Computed values

hybrid DFT (HSE06) run on Sc3ZnAl2 (P4/mmm), (110) surface, 7.0 Å film (remark: doubtful: it includes the strain energy of another functional's geometry) finished: specific surface energy = 1.43 J m⁻²
HSE12s run on Mg3TaPd4 (110) (P4/mmm), 6.2-Å-thick slab (remark: doubtful: it includes the strain energy of another functional's geometry) finished: specific surface energy = 1.37 J m⁻²